Calculated properties

## a Ga vacancy near the interface of SiO2 on the polar faces of GaN, 6.0 Å into the GaN from interface 1, the Ga face, (0001), of GaN against SiO2, at a site bonded to 4 N
HISS results
remark: one site in one model; a metastable level in HSE06; the defect moves or rebonds away from this site; the same calculation in HSE06 missed its lab check
transition level above valence band of GaN (+2/+1): 1.43 eV
transition level above valence band of GaN (+1/0): 0.95 eV